Calculated properties

Calculations on a Se-on-O substitution (Se_O) in monoclinic ZrO₂ (on the O site with 3 Zr neighbours at a mean 2.09 Å, net spin 0 μB at charge +2 and 1 μB at charge +1, in a metastable form at charge +2) with HISS (remark: it has rearranged away from the named sites; one charge is never the lowest (negative U); the host also self-traps holes; such barriers missed their lab check, and real ones can be far lower) yield a classical barrier for hole capture at charge state +1 (configuration-coordinate diagram) of 0.21 eV and a ΔEb for h⁺ capture (Marcus), initial charge state +1 of 0.15 eV.

Calculations on a Mg-on-Sc substitution (Mg_Sc) in cubic Sc₂O₃ (on the Sc site with 6 O neighbours at a mean 2.12 Å, net spin 1 μB at charge 0 and 0 μB at charge -1, in a metastable form at charge -1) with DFT-HSE06 (remark: the same atoms are lower as another defect; from an extrapolated curve; such barriers missed their lab check, and real ones can be far lower) yield a classical barrier for hole capture at charge state -1 (configuration-coordinate diagram) of 0.01 eV and a ΔEb for h⁺ capture (Marcus), initial charge state -1 of 0.03 eV.

With DD-r²SCAN, we obtain for B on C's site next to a vacancy of Si in 4H-SiC in P63mc (on the hexagonal site of Si and the quasi-cubic site of C, net spin 1 μB at charge 0 and 2 μB at charge -1, in a metastable form at charge 0) (remark: the same atoms are lower as another defect; may be a broken-symmetry spin state; from an extrapolated curve; such barriers missed their lab check, and real ones can be far lower) a classical barrier for hole capture at charge state -1 (configuration-coordinate diagram) of 1.02 eV.

Calculations on a F–Mn defect pair (F_N–Mn_Ga) in hexagonal GaN (net spin 4 μB at charge +2 and 5 μB at charge +1) with DD-r²SCAN (remark: from an extrapolated curve; such barriers missed their lab check, and real ones can be far lower) yield a classical barrier for hole capture at charge state +1 (configuration-coordinate diagram) of 0.02 eV.

With HISS, we obtain for an O–H defect pair (O_As–Hᵢ) in zinc-blende GaAs (net spin 1 μB at charge +1 and 0 μB at charge 0, in a metastable form at charge 0) (remark: one charge is never the lowest (negative U); it has rearranged away from the named sites; one vibration describes it poorly; such barriers missed their lab check, and real ones can be far lower) a classical barrier for hole capture at charge state 0 (configuration-coordinate diagram) of 0.03 eV.

Calculations on an oxygen–zirconium divacancy (Va_O–Va_Zr) in ordered Hf₀.₅Zr₀.₅O₂ in Pc (on the O site with 1 Hf + 2 Zr neighbours at a mean 2.11 Å, net spin 0 μB at charge -2 and 1 μB at charge -3) with DFT-HSE06 (remark: such barriers missed their lab check, and real ones can be far lower) yield a classical barrier to electron trapping by the defect in charge state -2, from configuration-coordinate curves of 0.07 eV and an Eb (Marcus), electron capture, q = -2 of 0.07 eV.

With DD-r²SCAN, we obtain for Mn on In's site in bixbyite In2O3 in Ia-3 (on the In site with 6 O neighbours at a mean 2.18 Å, net spin 3 μB at charge +1 and 4 μB at charge 0, in a metastable form at charge 0) (remark: the host also self-traps holes; from an extrapolated curve; such barriers missed their lab check, and real ones can be far lower) a classical barrier for hole capture at charge state 0 (configuration-coordinate diagram) of 0.26 eV.

With HISS, we obtain for a Ge–C defect pair (Ge_Si–Cᵢ) in diamond cubic Si in Fd3̄m (net spin 1 μB at charge +1 and 0 μB at charge 0) (remark: such barriers missed their lab check, and real ones can be far lower) a classical barrier to electron trapping by the defect in charge state +1, from configuration-coordinate curves of 1.08 eV, an Eb (Marcus), electron capture, q = +1 of 1.08 eV, a classical barrier for hole capture at charge state 0 (configuration-coordinate diagram) of 0.33 eV and a ΔEb for h⁺ capture (Marcus), initial charge state 0 of 0.25 eV.

Calculations on a Bi-on-Y substitution (Bi_Y) in cubic Y₂O₃ in Ia3̄ (on the Y site with 6 O neighbours at a mean 2.28 Å, net spin 0 μB at charge +2 and 1 μB at charge +1) with DFT-r2SCAN (remark: one charge is never the lowest (negative U); from an extrapolated curve; such barriers missed their lab check, and real ones can be far lower) yield a classical barrier to electron trapping by the defect in charge state +2, from configuration-coordinate curves of 1.21 eV.

With DD-r²SCAN, we obtain for Hg on Mg's site in MgO in Fm-3m (net spin 0 μB at charge 0 and 1 μB at charge -1) (remark: from an extrapolated curve; such barriers missed their lab check, and real ones can be far lower) a classical barrier to electron trapping by the defect in charge state 0, from configuration-coordinate curves of 0.04 eV.

With HISS, we obtain for Ni on In's site in zinc-blende InP in F-43m (net spin 3 μB at charge 0 and 2 μB at charge -1) (remark: a lower electronic state was found; a real capture probably passes through an excited state; the carrier changes its orbital on the way; such barriers missed their lab check, and real ones can be far lower) a classical barrier for hole capture at charge state -1 (configuration-coordinate diagram) of 0.00 eV and a ΔEb for h⁺ capture (Marcus), initial charge state -1 of 0.00 eV.

Calculations on a vanadium-on-Ge substitution in argutite (GeO₂) (net spin 0 μB at charge +1 and 1 μB at charge 0) with HISS (remark: such barriers missed their lab check, and real ones can be far lower) yield a classical barrier to electron trapping by the defect in charge state +1, from configuration-coordinate curves of 1.36 eV, an Eb (Marcus), electron capture, q = +1 of 2.06 eV, a classical barrier for hole capture at charge state 0 (configuration-coordinate diagram) of 0.01 eV and a ΔEb for h⁺ capture (Marcus), initial charge state 0 of 0.02 eV.